- short-circuited MoN(0001)/Pca2_1-ZrO₂(001)/MoN(0001) heterostructure with each electrode terminated by its Mo plane, film: 8 cation layers, single domain, electrodes: NiAs-type MoN strained to film, interfaces: abrupt, polarization reference: cubic fluorite: RPBE on r²SCAN+rVV10 geometries (remark: the same calculation in HSE06 missed its lab check; the electrode is strained by up to 7.6%) n-type SBH (polarization away from the interface) 0.94 eV, n-type Schottky barrier with polarisation pointing towards the interface 1.84 eV, Schottky barrier for holes Φ_Bp (P away from the contact) 3.00 eV, p-type Schottky barrier with polarisation pointing towards the interface 2.11 eV
- shorted capacitor of tetragonal (P4mm) BaTiO3 (001) between Ru(0001) electrodes, 11 cation planes thick, ending in BaO, hcp Ru strained to fit the film, single domain: TASK on r²SCAN+rVV10 geometries (remark: the same calculation in HSE06 missed its lab check; an interface reacted) n-type SBH (polarization away from the interface) 0.66 eV, n-type Schottky barrier with polarisation pointing towards the interface 0.79 eV, Schottky barrier for holes Φ_Bp (P away from the contact) 1.97 eV, p-type Schottky barrier with polarisation pointing towards the interface 1.84 eV
- a shorted capacitor of polar (Pca21) ZrO2 (001) between Co-ended CoSi2(001) electrodes, 8 cation planes thick, fluorite-type CoSi2 strained to fit the film, abrupt single-domain model, polarization counted from cubic fluorite: PBEsol in Quantum ESPRESSO on r²SCAN+rVV10 geometries (remark: the same calculation in HSE06 missed its lab check) n-type SBH (polarization away from the interface) 1.10 eV, n-type Schottky barrier with polarisation pointing towards the interface 2.53 eV, p-type Schottky barrier with polarisation pointing towards the interface 1.34 eV
- a shorted capacitor of tetragonal (P42/nmc) HfO2 (100) between Ir(110) electrodes, 8 cation planes thick, clamped to the polar phase's lattice, pseudocubic indices, fourfold axis in the plane along the polar phase's long axis, fcc Ir strained to fit the film, abrupt single-domain model: LDA on r²SCAN+rVV10 geometries (remark: the same calculation in HSE06 missed its lab check) n-type Schottky barrier height Φ_Bn (mean of the two interfaces) 1.79 eV, average p-type Schottky barrier height of the two interfaces 2.60 eV